Within r²SCAN, the BaPt₄Al₄(100) surface (space group I4/m) (slab thickness = 8.7 Å) is found to have a surface energy of 1.30 J/m².
Within HISS, the Ti₄N₃(100) surface (space group I4/mmm) (slab thickness = 6.3 Å) is found to have a density of states within about 0.2 eV of the Fermi level of 0.320 states/eV per atom.